DFT results

PBEsol on HSE06 geometries run on alpha-quartz SiO₂ (P3₂21, trigonal), N(O)–N(O), charge -1, spin 1/2, about C1 symmetry, nucleus: Si with 2 N at 1.64 to 1.67 Å and 2 O at 1.65 Å, 1.67 Å from the atom with the most spin (remark: HSE06, which gave the structure, may spread the hole too far) finished: net spin on the atom (in its Voronoi cell) = -0.007 electrons
r²SCAN on HSE06 geometries run on diamond cubic Si, Ti(Si), charge -1, spin 1/2, about D2d symmetry, nucleus: Si with 4 Si at 2.33 to 2.36 Å, 3.89 Å from the atom with the most spin, mean of 8 alike (remark: sensitive to the k-mesh) finished: net spin on the atom (in its Voronoi cell) = 0.008 electrons
PBEsol on HSE06 geometries run on 4H-SiC (P6₃mc, hexagonal), P(Si)–Va(Si), 4H polytype, charge 0, spin 3/2, on the hexagonal site of Si and the quasi-cubic site of Si, about Cs symmetry, nucleus: Si with 4 C at 1.83 to 1.91 Å, 1.83 Å from the atom with the most spin finished: net spin on the atom (in its Voronoi cell) = 0.015 electrons
DD-PBE0 on HSE06 geometries run on beta-Si₃N₄, Mg(Si)–Hᵢ, charge 0, spin 1/2, about Cs symmetry, nucleus: Si with 4 N at 1.73 to 1.74 Å, 3.33 Å from the atom with the most spin, mean of 2 alike finished: net spin on the atom (in its Voronoi cell) = 0.000 electrons
HSE06 hybrid DFT run on monoclinic HfO₂, Mn(Hf), charge 0, spin 3/2, about C1 symmetry, nucleus: Hf with 7 O at 2.05 to 2.27 Å, 3.29 Å from the atom with the most spin finished: net spin on the atom (in its Voronoi cell) = 0.004 electrons, net d spin on the atom (in its PAW sphere) = 0.003 electrons
PBEsol on HSE06 geometries run on rutile SnO2 (P42/mnm), vacancy of O next to a vacancy of Sn, charge -1, spin 1/2, about C1 symmetry, nucleus: Sn with 6 O at 2.02 to 2.08 Å, 2.07 Å from the atom with the most spin finished: net spin on the atom (in its Voronoi cell) = -0.006 electrons